At the r2SCAN on r2SCAN+rVV10 geometries level, a Si atom (bonded to 3 C and N) of intact adsorbed SiMe3(NMe2) on clean AlN(10-10) (adsorbate coverage of 1.08 per nm²) (remark: at best metastable, as a reacted form is lower) shows an initial-state Bader charge of Si (no core hole) of 2.83 e, a Bader charge of Si with the core hole (hole charge included) of 1.95 e and a change in adsorbate Bader electron population from the ground state to the core-hole state (overestimates electron transfer) of 0.14. At the optB88-vdW//r2SCAN+rVV10 level, the reaction O-H* + RuCp2 → O-Ru(C5H5)* + CpH (RuCp2 = bis(cyclopentadienyl)ruthenium) at a full inhibitor layer of bis(dimethylamino)dimethylsilane (bound by SiMe2(NMe2)2 + H* → SiC4H12N* + C2H7N; 2.1 per nm²), less one molecule per cell, on non-crystalline SiO2 with 4.1 surface OH groups per square nanometer (cell footprint 1.45 nm²) (remark: not checked against measurements; one patch of a glass that a learned potential made; the reference layer relaxed to a lower form; the slab has a lower form) shows a transition-state energy relative to the separated reactants of 1.28 eV, an Ea from the adsorbed state of 2.23 eV, a change in transition-state energy on inhibition, inhibited minus uninhibited, most favourable site on each surface of 1.03 eV, a ΔEr for forming the adsorbed products from the non-interacting reactants of 0.45 eV and an overall reaction energy, separated reactants to separated products of 1.75 eV. According to B2GP-PLYP-D3(BJ)//ωB97X-D3(BJ), neutral THF loss from gaseous ZrF4(thf) upon electron attachment to give ZrF4⁻ (thf: tetrahydrofuran) (remark: not checked against measurements) has a thermodynamic threshold energy at 0 K of 0.52 eV. According to RPBE-D3//r2SCAN+rVV10, 2,2,6,6-tetramethyl-3,5-heptanedione (enol) adsorbed on bare Cu2O(111) (coverage 0.81 per nm², reacted: split into C11H19O2 (on Cu) and H (on O), 1 O-H bond opened) (remark: other products may be lower) has a reaction energy for chemisorption from the gas, with reaction at the surface (negative = exothermic) of -1.65 eV.